- AgNaTe (space group Pnma, no. 62): GGA-PBE cell volume per atom 25.8 A^3/atom